Calculated properties

Within DFT (PBE), GaAlCO [#156] (remark: doubtful) is found to have a density of states within about 0.4 eV of the Fermi energy of 0.109 states/eV per atom. Within SCAN, BaSrTaSnO₆ [#99] (superlattice, 1/1 stacking) is found to have a density of states within about 0.4 eV of the Fermi energy of 0.236 states/eV per atom.